At the r²SCAN level, the (010) surface of α-Gd₂NCl₃ (0.5 Cl (out of NCl) termination above Gd, Cl, NCl₀.₅ (out of NCl) and Cl, from the bulk band edges) shows a CBM depth below vacuum of 2.68 eV.

At the HSE level, the (011) surface of CoSeO₄·5H₂O in P1̄ (O (out of OH₂) termination above 2 H (out of OH₂) and H, from the bulk band edges) shows a CBM depth below vacuum of 2.79 eV.

According to r²SCAN, the (100) surface of CdNi₄Pr in F4̄3m (a half-occupied layer of Pr termination above 2 Ni) has a γ_surf of 1.60 J/m².

At the r2SCAN+rVV10 level, the (201̄) surface of SbTe₂Se₆ in C2/m (3 Se termination above SbTe₂) shows a Δz of surface Se (positive away from the slab center) of 0.00 angstrom.

According to r²SCAN, the (101) surface of CaB₂C₂ in I4/mcm (B termination above C, from the bulk band edges) has a CBM depth below vacuum of 3.74 eV.

At the HSE level, a native Cu interstitial (Cuᵢ) in 2H beta-CuSCN shows a charge-state transition level (1+/1−) referenced to the VBM of 1.44 eV, a charge-state transition level (1+/1−) under the CBM of 1.76 eV, a charge-state transition level (1−/2−) referenced to the VBM of 2.21 eV, a charge-state transition level (1−/2−) under the CBM of 0.99 eV, a charge-state transition level (2−/3−) referenced to the VBM of 3.13 eV and a charge-state transition level (2−/3−) under the CBM of 0.07 eV.

According to HSE, the (101) surface of GeSiS4 in I-4 (ending in half a plane of S over S and Ge, from the bulk band edges) has a CBM depth below vacuum of 3.66 eV.

At the HSE level, B on C's site next to interstitial H in C in Fd-3m shows a net magnetic moment of the defect with charge 0 of 0 μ_B, a net magnetic moment of the defect with charge -1 of 1 μ_B and a net magnetic moment of the defect with charge -2 of 0 μ_B.

At the HSE level, a Zr atom occupying an Y lattice site (Zr_Y) in cubic Y₂O₃ in Ia3̄ (remark: shallow levels aren't counted) shows a highest thermodynamically stable charge state of 1 e and a min. stable charge state of -1 e.

According to r2SCAN+rVV10 with HSE06 band edges, a Br-site vacancy (V_Br) in InKBr₃ in P3̄ (6g position, fractional coordinates 0.09, 0.39, 0.12, growth environment where the defect forms most readily) has a defect formation energy with E_F halfway between the VBM and CBM of 0.36 eV.

According to r²SCAN, the (103) surface of Pd₇MnP₂ in I4/mmm (a half-occupied layer of Pd termination above Pd and Pd) has a Δz of surface Pd (positive away from the slab center) of -0.17 angstrom.

According to r2SCAN with HSE06 band edges, Ho on Ba's site in BaZn(BO3)F in P-6 (remark: 4f levels left out) has a charge-state transition level (1+/1−) referenced to the VBM of 4.51 eV and a charge-state transition level (1+/1−) under the CBM of 0.96 eV.